Computed values

When a P–H defect pair (P_Te–H_i) in sphalerite zinc telluride (charge 0, C3v symmetry) is calculated with PBEsol at r²SCAN's lattice (remark: the defect has a further local mode, which wasn't calculated), the P–H bond length at the defect (64-site supercell, single k-point) is 1.452 Å.